First-principles data

[PBEsol+D3] Al3PAs2 (Cmc21) (remark: doubtful): average electron effective mass = 0.31 m_e